According to transition-state theory on r2SCAN+rVV10, bis(ethylbenzene)molybdenum adsorbed on a full inhibitor layer of ethanol (bound by EtOH → C2H5O* + ½ H2; 6.7 per nm²) on clean tungsten (110) surface (1.48 nm² slab cell, gas phase at 10 Pa) (remark: not checked against measurements; with estimated vibrations) has a log10 of the equilibrium site occupancy (fraction of sites) by the intact molecule at 250 °C, neglecting reactions of -8.4.